At the r2SCAN level, a Ga atom (bonded to 4 O; to 5 O without the defect; 2.12 Å from the defect) at an O vacancy (charge 0; the missing O was bonded to 3 Ga; nearest metals Ga at 1.4 Å, Ga at 1.6 Å, Ga at 2.1 Å, Ga at 2.8 Å and Ga at 3.4 Å) in amorphous In-Ga-Zn oxide (In:Ga:Zn = 1:4:1) (remark: not checked against measurements; a learned potential made the glass; with the core hole its sign may differ) shows a ΔEB(Ga 1s, initial state) with respect to the pristine-film Ga average of 0.51 eV and a change in the atom's initial-state Ga 1s binding energy on introducing the defect of 0.40 eV.

At the optB88-vdW//rev-vdW-DF2 level, SiBr3I adspecies on the Si termination of C54 TiSi2(111) (remark: the same calculation in rev-vdW-DF2 missed its lab check) shows an E_ads (negative if bound) of -0.63 eV and a ΔE_form (ref. HBr(g), SiH4(g), HI(g), H2(g)) of -3.62 eV.